Simulation summary

Pd8As2P (space group C2/m) | DFT (PBEsol) | lowest optical phonon frequency at Γ (imaginary shown as negative): 18.73 cm-1
Al3TaTi2 (space group Cmmm) | DFT (PBEsol) | lowest optical phonon frequency at Γ (imaginary shown as negative): 190.3 cm-1